Simulation summary

Within MACE-MPA-0 (machine-learned potential), ordered K₀.₅Na₀.₅Ta₀.₅Nb₀.₅O₃ [Pmmm, No. 47] (-1.6% biaxial strain parallel to (100)) is found to have a cell volume per atom of 13 Å^3/atom.
Within PET-OMat-S (machine-learned potential), KMgAs [P4/nmm, No. 129] is found to have a minimum optical phonon frequency ω_min at the Γ point (imaginary modes negative) of 95.41 1/cm.
Ta₂N₂PCl [Pc, No. 7] (+2% biaxial strain parallel to (010)) was studied in PET-MAD-S 1.6 (machine-learned potential), where its cell volume per atom equals 15 Å^3/atom.
Ti2NbN3 [Immm] (-1.5% uniaxial strain along [100]) was studied in PET-OMat-S (machine-learned potential), where its cell volume per atom equals 10 Å^3/atom.
In₂AlP₃ [P3m1, No. 156] was studied in r2SCAN meta-GGA, where its cell volume per atom equals 24 Å^3/atom.
Within GGA-PBEsol, HfNb₃Si₄ [Pm, No. 6] is found to have a formation energy of -0.7 eV/atom.
RhNiCuAl3 [Cmcm] was studied in r2SCAN meta-GGA, where its ρ equals 6.542 g/cm^3, its average nearest-neighbor distance equals 2.463 Å, its unit cell dimension a equals 4.251 Å, its lattice parameter b equals 8.496 Å, its cell length c equals 8.605 Å and its mean bond length between the Rh site and its 14 nearest neighbours equals 2.741 Å.
Within WC, CuInSe2 [P-4m2] (-2% biaxial strain in the (001) plane) is found to have a minimum optical phonon frequency ω_min at the Γ point (imaginary modes negative) of 48.10 1/cm.